Simulation summary

DD-PBE0 on HSE06 geometries predicts that Si-site Ag (Ag_Si) in 3C-silicon carbide (3C polytype, charge 0, spin 3/2, about Td symmetry, nucleus: Si with 4 C at 1.89 Å, 5.34 Å from the atom with the most spin, mean of 12 alike) has an atomic spin population (Voronoi partitioning) of 0.000 electrons.
DD-PBE0 on HSE06 geometries gives the Si-Si pair (Si_Hf–Si_Hf) in ordered Hf0.5Zr0.5O2 (space group No. 7) (polar orthorhombic phase, Hf and Zr in alternate (001) planes, charge -1, spin 1/2, about C1 symmetry, nucleus: Si with 4 O at 1.66 to 1.70 Å, part of the defect, 3.55 Å from the atom with the most spin) (remark: this charge is never the stable one) an atomic spin population (Voronoi partitioning) of 0.001 electrons.
DD-PBE0 on HSE06 geometries gives Hf-site Pb (Pb_Hf) in monoclinic hafnia (space group No. 14) (charge +1, spin 1/2, about C1 symmetry, nucleus: Pb with 7 O at 2.10 to 2.35 Å, part of the defect, 2.35 Å from the atom with the most spin) an atomic spin population (Voronoi partitioning) of -0.003 electrons.